Calculated properties

[MACE-MPA-0 (machine-learned potential)] ZnSnAsP [I212121], SL with (m, n) = (1, 1): ΘD (elastic) = 277.6 K
[PET-MAD-S 1.6 (machine-learned potential)] Pd3Se [Cmcm]: ΘD (elastic) = 235.7 K